First-principles data

- Sb2 Se1 Te2 in R3m, rhombohedral, sheet, 2 layers: LDA electron effective mass m* 0.09 m0
- B1 N1 in P-6m2, hexagonal, sheet, 3 layers: GLLB-SC electron effective mass m* 0.54 m0